First-principles data

formula  space group  method  magnetization M [Bohr magnetons per atom]
Mn2Rh4Ir3  C2/m  r²SCAN  0.00
CoTa$_{2}$B$_{2}$  P4/mbm  r²SCAN  0.00
Pt$_{9}$Ni$_{2}$Mn  P4/mmm  r²SCAN  0.68
ZnFeZr$_{6}$  I4/mmm  r²SCAN  0.00
Fr2LiCrCl6  P-3m1  r2SCAN+U+rVV10  0.00
GdWO$_{4}$Br (gadolinium bromide tungstate)  P$\bar{1}$  r²SCAN  0.00
Ce$_{2}$CN$_{3}$Br  Cmmm  r²SCAN  0.29
Ba4Cr2NbS9  P321  r²SCAN  0.10
AlCuTi  Cmcm  r²SCAN  0.10
Y2Co5Ga2  R-3m  r²SCAN  0.29
C14H12CuN4O4  P21/c  r2SCAN+rVV10  0.03
K$_{2}$BaCu(NO$_{2}$)$_{6}$ (dipotassium barium hexanitrocuprate(II))  Fmmm  r2SCAN+U  0.05